Within r²SCAN+rVV10, the reaction GaCl3(g) → GaCl2* + Cl* (dissociative adsorption; GaCl2 goes to the P atom and Cl to the In atom) at two bonded surface atoms (bare In and bare P) on InP(110) clean surface (1.47 nm² surface cell) is found to have a Bader atomic charge Q(P) of the reacting atom in the transition-state structure of -0.90 e, a Bader atomic charge Q(In) of the reacting atom in the transition-state structure of 1.11 e, a Bader atomic charge Q(Ga) of the reacting atom in the transition-state structure of 1.30 e and a Bader atomic charge Q(Cl) of the reacting atom in the transition-state structure of -0.64 e.